Formula  Space group  Case  Method  Result
Zr3ScRu4  Im-3m  -  PET-OMAD-S (machine-learned potential)  isotropic aggregate VS 2.970 km s⁻¹; Debye temperature ΘD from the average sound velocity 387.5 K
SrMg2As2  P-3m1, No. 164  lattice parameters set to CaMg2As2 values  DFT-LDA  computed bandgap energy 0.96 eV
ordered W0.5Mo0.5Ge0.5Si0.5  P3m1, No. 156  -  r2SCAN meta-GGA  computed bandgap energy 0.00 eV
rock-salt BaTe  Fm-3m  at 1 GPa  HSE06@PBE  computed lowest direct band-gap energy E_dir 2.506 eV